## Zr₄As₃Te₂ [P3̄m1, #164]
PBEsol results
E_f: -1.10 eV/atom

## NaScO2 [C2/c]
r2SCAN results
E_f: -3.08 eV/atom

## Al3BPN3 [P3m1]
r2SCAN results
E_f: -1.24 eV/atom

## Ca₂PdF₆ [Cmce, #64]
r²SCAN+rVV10 results
E_f: -3.32 eV/atom

## Tm₅Pd₂Tl [Cmcm, #63]
r2SCAN results
E_f: -0.58 eV/atom

## Ba₂ThO₄ [Pbam, #55]
r2SCAN results
E_f: -3.40 eV/atom

## MnP-type RuP
PBE results
E_f: -0.57 eV/atom

## ScZrBBr₂ [R3m, #160]
rev-vdW-DF2 results
E_f: -1.19 eV/atom